Computed values

## (30-32) twin boundary in WC-type WC
PBEsol with spin–orbit coupling + Landauer transport results
remark: the same calculation in r2SCAN missed its lab check on pure metals' clean boundaries
resistance-area product: 9.11 fΩ m²
average reflection probability R: 71.7 %
conductance per area from the Landauer formula: 0.07874 ×10¹⁵ S/m²

## hydrogenated amorphous silicon carbonitride (SiCN:H) with 39% H (modelled as Si36N22C28H54), reaction Si-CH3 + HBr → Si-Br + CH4 of one molecule with one Si-CH3 bond, at one 1.86 Å bond picked as typical, with the attacked Si bonded to 2 N and 2 C, and the leaving C to 3 H and 1 Si at angles of 110°, 111° and 112° to the bond
r²SCAN+rVV10 results
remark: the glass is a bond-switching model
zero-point energy correction to the pre-reaction complex energy (relative to the free gas and the empty glass): 0.05 eV
zero-point correction to E$_{TS}$, with the free gas and the empty glass as reference: 0.09 eV
reaction zero-point correction ΔZPE (vs. free gas and empty glass, by-product outgassed): 0.09 eV

## InGaZnO4 (space group P2/m), Hf on In's site, Ga and Zn ordered in rows, charge +1, on the In site with 6 O at 2.17 to 2.23 Å, atom: O with 1 Ga at 1.88 Å, 2 Zn at 2.00 Å and 1 Hf at 2.33 Å, 2.3 Å from the defect
r²SCAN ΔSCF results
remark: such values missed their lab check
O 1s binding energy shift with respect to the corresponding site in the pristine bulk: 0.37 eV
O 1s XPS chemical shift vs. the mean of all oxygen sites in the defect-free crystal: 0.45 eV
initial-state O 1s binding-energy shift with respect to the corresponding site in the pristine crystal: 0.40 eV
final-state contribution to the O 1s core-level shift relative to the same site in the perfect crystal: -0.03 eV

## Al-terminated θ-CuAl2(001) under a thin melt-quenched SiO2 layer, layer of 40 atoms per nm², mean of 2 samples, 144 Å² surface cell
r2SCAN meta-GGA results
remark: not checked against measurements; a learned potential made the layer
share of surface-reflected electrons that conserve k∥: 0.53
interband reflection probability of electrons: 0.41

## gas-phase reaction CH3C(CH2)CCH → CH2CCCH + CH3
CCSD(T)//PBE0-D3(BJ) results
heat of reaction, ΔH, at 298 K: 384.5 kJ/mol

## bare Cu(111) surface, reaction HfCl4 → HfCl3* + Cl* at a full inhibitor layer of 2,2,6,6-tetramethyl-3,5-heptanedione (enol) (bound by Hthd → C11H19O2* + ½ H2; 1.3 per nm²), 1.48 nm² cell, gas at 10 Pa
transition-state theory on optB88-vdW//r²SCAN+rVV10 results
remark: not checked against measurements; an unconfirmed saddle; includes a rearrangement of the surface; the inhibitors move aside, over an unknown barrier; with estimated vibrations
log10 k$_{r}$ (reverse reaction, k$_{r}$ in s⁻¹) at 250 °C: 8.6
log10 of the reactive sticking coefficient at 250 °C: 0.0

## an O vacancy near the interface of ZrO2/SiO2 on Si(001), 0.1 Å into the amorphous SiO2 from interface 1, the upper (001) face of Si against SiO2, at a site bonded to 2 Si
HISS results
remark: one site in one model; shallow levels aren't counted
thermodynamically stable charge state across the entire band gap of Si: 0.00 e

## dangling bond of Si3≡Si• type near the Si(001)/HfO$_{2}$ interface, 0.6 Å into the Si from interface 1, the upper (001) face of Si against HfO2, total charge 0, reaction: among the atoms of Si• + HF, a step that breaks Si-Si, Hf-F and O-H and forms Si-F, Si-H and O-Hf
r2SCAN meta-GGA results
remark: one path at one site in one model; an end point may not be fully relaxed; the path dips below its end; not checked against measurements
formation energy of the final state from the neutral dangling bond and gas-phase HF: -1.07 eV